Simulation summary

GGA-PBE gives ordered Ba0.75Sr0.25CoO3 (Pm) (without spin polarization) (remark: doubtful: it includes the strain energy of another functional's geometry) an energy relative to the ferromagnetically initialized state of 119.8 meV per Co atom.
SCAN gives TaNbCo4 (F-43m) (no spin) (remark: doubtful: it includes the strain energy of another functional's geometry) an energy relative to the ferromagnetically initialized state of 55.79 meV per Co atom.
revPBE predicts that Ba2CoS2Br2 (I4/mmm) (without spin polarization) has an energy relative to the ferromagnetically initialized state of 395.6 meV per Co atom.
PW91 gives TaWCo4 (F-43m) (spins antiparallel between neighbouring (001) planes) (remark: doubtful: it includes the strain energy of another functional's geometry) an energy relative to the ferromagnetically initialized state of 3.90 meV per Co atom.
LDA predicts that CoAuAg2 (Pmm2) (without spin polarization) (remark: doubtful: it includes the strain energy of another functional's geometry) has an energy relative to the ferromagnetically initialized state of 200.5 meV per Co atom.